{"compound": "Cr2C (dichromium carbide)", "space_group": "Pnnm, No. 58", "method": "DFT (r2SCAN)", "B_0 [GPa]": 127}
{"compound": "Zn3In2S6", "space_group": "P3m1, No. 156", "method": "r²SCAN+rVV10", "B_0 [GPa]": 68}
{"compound": "Fe4Co5", "space_group": "I4/mmm, No. 139", "method": "DFT (PBEsol)", "B_0 [GPa]": 222}
{"compound": "Tc3Ni9Ga3Al", "space_group": "P4/mmm, No. 123", "method": "DFT (r2SCAN)", "B_0 [GPa]": 207}
{"compound": "KBiTe2", "space_group": "R-3m, No. 166", "method": "DFT (r2SCAN)", "B_0 [GPa]": 28}
{"compound": "Zr4InN2", "space_group": "Cmcm, No. 63", "method": "DFT (r2SCAN)", "B_0 [GPa]": 163}
{"compound": "Y16CuRu15O48", "space_group": "P-1, No. 2", "method": "DFT (r2SCAN)", "B_0 [GPa]": 200}
{"compound": "HfGeTe3", "space_group": "Pnma", "method": "r²SCAN+rVV10", "B_0 [GPa]": 22}
{"compound": "Ti3IrO", "space_group": "Cmcm, No. 63", "method": "DFT (r2SCAN)", "B_0 [GPa]": 207}
{"compound": "V3O7", "space_group": "C2/c", "method": "r²SCAN+U", "B_0 [GPa]": 83}
{"compound": "CuMg5O6", "space_group": "C2/m", "method": "r²SCAN+U+rVV10", "B_0 [GPa]": 171}
{"compound": "Bi3In4S10", "space_group": "P-1, No. 2", "method": "r²SCAN+rVV10", "B_0 [GPa]": 54}
{"compound": "CdIn2GeN4", "space_group": "Pmn2_1, No. 31", "method": "DFT (r2SCAN)", "B_0 [GPa]": 150}
{"compound": "Ni7Ge", "space_group": "Cmmm, No. 65", "method": "DFT (r2SCAN)", "B_0 [GPa]": 211}
{"compound": "NiPd4", "space_group": "I4/mmm", "method": "DFT (r2SCAN)", "B_0 [GPa]": 187}
{"compound": "La2BiTe", "space_group": "I4_1/amd, No. 141", "method": "DFT (r2SCAN)", "B_0 [GPa]": 54}
{"compound": "Sc3Ir4Ga8", "space_group": "Fm-3m, No. 225", "method": "DFT (r2SCAN)", "B_0 [GPa]": 154}
{"compound": "orthorhombic NdVO3", "method": "r²SCAN+U+rVV10", "B_0 [GPa]": 193}
{"compound": "Cs3Ag2F6", "space_group": "C2/c, No. 15", "method": "r²SCAN+rVV10", "B_0 [GPa]": 36}
{"compound": "Ni3PtSb8", "space_group": "P2/m", "method": "DFT (r2SCAN)", "B_0 [GPa]": 99}
{"compound": "Zr4As3", "space_group": "I-43d, No. 220", "method": "r²SCAN+rVV10", "B_0 [GPa]": 139}
{"compound": "Ag4TeSe5", "space_group": "I4/m, No. 87", "method": "r²SCAN+rVV10", "B_0 [GPa]": 75}
{"compound": "pyrite-type iridium oxide", "method": "DFT (r2SCAN)", "B_0 [GPa]": 321}
{"compound": "BaMg4Ge2", "space_group": "P42/mnm", "method": "DFT (PBEsol)", "B_0 [GPa]": 46}